Calculated properties

crystal & space group & case & method & calculated band gap [eV] & observed \\
\hline
VMo & Imma & - & HSE06 & 0.00 & - \\
intermetallic Ca2Tl3Al & Cm & - & PBEsol & 0.00 & - \\
strontium gold silver germanide SrAu2AgGe & Imm2 & - & PBEsol & 0.00 & - \\
platinum oxide Pt3O8 & R-3 & - & HISS & 0.00 & - \\
zinc cobalt nitride Zn2Co2N & P4/mmm & - & HSE03 & 0.00 & - \\
cadmium selenide CdSe & Cmc21 & - & PBEsol & 0.54 & CdSe (hexagonal, point group 6mm): band gap 1.75 eV (single crystal, 298 K, direct) \\
ScBrI2 & C2/m & at 3 GPa & HSE06+D3 & 2.07 & - \\
lithium scandium selenide LiScSe2 & P-3m1 & - & HSE06 & 1.93 & - \\